trigonal Pd7Cu4Ga (space group #164) / r²SCAN / R(450 nm) 54 % / R(550 nm) 61 % / R(633 nm) 65 % / R(650 nm) 65 %